ordered W0.5Mo0.5Te2 (P-3m1, trigonal), under biaxial strain of +1.6% in the (0001) plane, other dimensions fixed by HSE06@PBE → calculated band gap 1.09 eV
Cd2SSe (P3m1) by HSE06@PBE → calculated band gap 1.45 eV
In2AlNAs2 (Imm2, orthorhombic), under +3.6% shear between [001] and [010] by r²SCAN → calculated band gap 0.00 eV
Zn2InAl3O8 (Cm, monoclinic) by PBE0@PBE (remark: doubtful: the step to a band edge, which was taken from another method's bands, may not hold here) → calculated band gap 4.67 eV
cubic perovskite SrNbO3, +2.4% equibiaxial strain in (001) by WC → calculated band gap 0.00 eV
Li2CuCl3 (P-3m1, trigonal), under 3 GPa pressure by PBEsol0 → calculated band gap 5.44 eV
Ca2LaNbO6 (P4/mmm, tetragonal) by GGA-PBE → calculated band gap 0.00 eV
Rb4HCl3 (P4/mmm), -1% biaxial strain in the (100) plane by PBE0@PBE → calculated band gap 5.07 eV
YGaAl2N4 (P3m1) by GW (G0W0@PBE) → calculated band gap 3.05 eV
MgHg3O4 (Pm) by HSEsol (remark: doubtful: the step to a band edge, which was taken from another method's bands, may not hold here) → calculated band gap 0.00 eV
ferroelectric LiTaO3 (R3c), -0.5% uniaxial strain along [11-20] by PBE0@PBE → calculated band gap 6.32 eV [lab value: unstrained LiTaO3 (R3c): band gap 4.7 eV]
KLaTi2O6 (Amm2, orthorhombic) by GGA-PBE → calculated band gap 2.10 eV
low quartz (silica) by GGA-PBE → calculated band gap 5.95 eV [lab value: band gap 9.0 eV (quartz, approximate)]
Hf3SSe4Te (P3m1, trigonal) by PBE+D3(BJ) → calculated band gap 0.00 eV
Li8HfO6 (R-3), +3% biaxial strain in the (0001) plane, other dimensions held by HSEsol → calculated band gap 6.83 eV
HfPtSe4 (P2/m, monoclinic) by PBE+D3(BJ) (remark: doubtful: the gap is so narrow that the bands may be crossed or inverted) → calculated band gap 0.05 eV
Sr2ZrRuO6 (I4/m, tetragonal), +4.5% equibiaxial strain in (001) by TPSS → calculated band gap 0.00 eV
rutile titanium dioxide (P4_2/mnm, tetragonal), +0.75% equibiaxial strain in (001) by GW (G0W0@PBE) → calculated band gap 3.00 eV [lab value: unstrained TiO2 (rutile, P42/mnm): band gap 3.0 eV (direct)]
ordered Hf0.5Ti0.5O2 (P4/mmm, tetragonal) by r2SCAN+D3(BJ)-ATM → calculated band gap 1.72 eV [lab value: Hf0.5Ti0.5O2 (orthorhombic, Pbcn): optical gap 3.42 eV (film, annealed, indirect allowed transition, XPS Hf:Ti 0.38:0.62, optical absorption)]
LaLuAl2O6 (I-42m), -2.4% biaxial strain in the (100) plane by r²SCAN → calculated band gap 4.50 eV
Li2MgPb (P6_3/mmc, hexagonal), -2.4% equibiaxial strain in (10-10) by r²SCAN → calculated band gap 0.00 eV
beta-germanium nitride (P6_3/m, hexagonal), +0.5% equibiaxial strain in (0001) by GGA-PBEsol → calculated band gap 1.98 eV
TiTaRuCo (P4mm, tetragonal) by rSCAN → calculated band gap 0.00 eV
BiSbTe3 (R3m, rhombohedral), ε_[11-20] = +1.5%, uniaxial by PBE+D3(BJ) (remark: doubtful: the gap is so narrow that the bands may be crossed or inverted) → calculated band gap 0.05 eV